DFT results

formula; space group; system; method; remark; result
diamond cubic Si; Fd-3m; Au on Si's site next to interstitial C, charge 0, spin 3/2, about Cs symmetry, nucleus: Si with 4 Si at 2.32 to 2.36 Å, 3.31 Å from the atom with the most spin, mean of 2 alike; HSE06; "a state with opposed spins is lower; the ground state is unsure; the isotropic part lacks core polarization"; "Fermi-contact hyperfine coupling a for silicon-29 -21.0 MHz; silicon-29 dipolar hyperfine coupling constant (A∥ − A_iso)/2 -2.09 MHz"
regular Si-O bond near the interface of HfO2/SiO2 on Si0.75Ge0.25(001) strained to Si; -; 0.5 Å into the amorphous SiO2 from interface 1, the upper (001) face of Si0.75Ge0.25 against SiO2, total charge 0, reaction: Si-O + NH3 → Si-NH2 + H-O; r²SCAN + harmonic transition-state theory; "one path at one site in one model; only H's modes are counted; no tunnelling; not checked against measurements"; "factor by which the forward reaction is faster with hydrogen than with deuterium at 125 °C 3.5; factor by which the forward reaction is faster with hydrogen than with deuterium at 400 °C 2.3"
CH3CCHC(CH2)O_ad on the mixed Co–Si termination of CoSi(100) already covered by Si adatoms at an areal density of 15.4 nm⁻²; -; in-plane cell area 1.17 nm²; optB88-vdW//rev-vdW-DF2; "the same calculation in rev-vdW-DF2 missed its lab check on clean surfaces; the surface itself rearranges"; "ΔE_f (vs. CH4(g), H2O(g), H2(g)) 4.03 eV; change in adsorption energy relative to the clean surface (positive = weaker binding) -0.33 eV"
gaseous Zn(EtCp)2⁻; -; doublet, rearranged, anion of: bis(ethylcyclopentadienyl)zinc; ωB97X-D3(BJ); -; "Hirshfeld charge of the zinc atom 0.26 e; Zn Hirshfeld spin population 0.68"